First-principles data

MgYLa2O [P4/mmm]
functional: MACE-MPA-0 (machine-learned potential)
minimum optical phonon frequency ω_min at the Γ point (imaginary modes negative): 60.26 cm^-1

WTaRu6 [P-6m2]
functional: GGA-PBEsol
minimum optical phonon frequency ω_min at the Γ point (imaginary modes negative): 40.47 cm^-1

MgLaNiSi2 [I-4m2]
functional: GGA-PBEsol
minimum optical phonon frequency ω_min at the Γ point (imaginary modes negative): 131.4 cm^-1
300 K lattice-scattering resistivity in the basal plane: 14.98 μΩ-cm
300 K lattice-scattering resistivity along c: 23.38 μΩ-cm
electron-phonon coupling parameter: 0.194
conduction-electron mean free path at 300 K: 13.28 nm

Cu2ZnSiSSe3 [Cm], (001) plane strained biaxially by +1.6%, remaining dimensions unchanged
functional: GGA-PBEsol
minimum optical phonon frequency ω_min at the Γ point (imaginary modes negative): 66.64 cm^-1